First-principles data

Sn4AlCu3Ir2Hf5 (Cmc21) was studied in DFT-r2SCAN, where its shear modulus G equals 67 GPa and its Young's modulus E equals 171 GPa.

HfZn2Al (P4/mmm) was studied in DFT-r2SCAN, where its shear modulus G equals 80 GPa and its Young's modulus E equals 194 GPa.

TaNi2K3O6 (C2/m) was studied in r2SCAN+U, where its shear modulus G equals 62 GPa and its Young's modulus E equals 158 GPa.

Within DFT-r2SCAN, SnMgBa2Te4 (P2/m) is found to have a shear modulus G of 19 GPa and a Young's modulus E of 49 GPa.

Within DFT-r2SCAN, AlNi5Co4 (Cmmm) is found to have a shear modulus G of 105 GPa and a Young's modulus E of 269 GPa.

SnAu4Co4Mn5 (Cmmm) was studied in DFT-r2SCAN, where its shear modulus G equals 59 GPa and its Young's modulus E equals 156 GPa.

Within r2SCAN+U, Mn6HgO13 (P-1) is found to have a shear modulus G of 46 GPa and a Young's modulus E of 121 GPa.

Au3Ag2Ba (P6/mmm) was studied in DFT (LDA), where its shear modulus G equals 30 GPa and its Young's modulus E equals 82 GPa.

Within DFT-r2SCAN, Al9ScRb2C2Se12 (P-4m2) is found to have a shear modulus G of 39 GPa and a Young's modulus E of 98 GPa.

Within DFT-r2SCAN, Ta4C3N (P63/mmc) is found to have a shear modulus G of 207 GPa and a Young's modulus E of 516 GPa.

Within DFT-r2SCAN, SnRh6U (P4/mmm) is found to have a shear modulus G of 94 GPa and a Young's modulus E of 249 GPa.

MoNb2Ag2O8F2 (Aem2) was studied in r2SCAN+rVV10, where its shear modulus G equals 32 GPa and its Young's modulus E equals 83 GPa.

Within DFT-r2SCAN, Ra3GaN3 (P4/mmm) is found to have a shear modulus G of 23 GPa and a Young's modulus E of 60 GPa.

spinel CdY2S4 was studied in DFT-r2SCAN, where its shear modulus G equals 24 GPa and its Young's modulus E equals 65 GPa.

BiLiO3 (R-3) was studied in DFT-r2SCAN, where its shear modulus G equals 21 GPa and its Young's modulus E equals 56 GPa.

Within DFT-r2SCAN, NiCo2Ge3 (Cmmm) is found to have a shear modulus G of 92 GPa and a Young's modulus E of 233 GPa.

Within DFT-r2SCAN, Rh2Mg3Sr (P6/mmm) is found to have a shear modulus G of 31 GPa and a Young's modulus E of 80 GPa.

Within DFT-r2SCAN, LaLi3N2 (Pmc21) is found to have a shear modulus G of 46 GPa and a Young's modulus E of 114 GPa.

Li10CoAs4O16 (Pm) was studied in r2SCAN+U, where its shear modulus G equals 36 GPa and its Young's modulus E equals 92 GPa.

Within DFT-r2SCAN, Sc9B6N4H4 (P3m1) is found to have a shear modulus G of 141 GPa and a Young's modulus E of 325 GPa.

Within r2SCAN+U, Fe16CdGe7O32 (Cm) is found to have a shear modulus G of 63 GPa and a Young's modulus E of 170 GPa.

Within DFT-r2SCAN, Cu2Pt3Co (P4/mmm) is found to have a shear modulus G of 79 GPa and a Young's modulus E of 211 GPa.

Within DFT-r2SCAN, PrNiRhAs2 (P4/nmm) is found to have a shear modulus G of 62 GPa and a Young's modulus E of 162 GPa.

Within DFT (LDA), AlScO3 (R-3) is found to have a shear modulus G of 105 GPa and a Young's modulus E of 273 GPa. As measured, AlScO3 (perovskite, Pnma) has a shear modulus of 140 GPa (isotropic aggregate).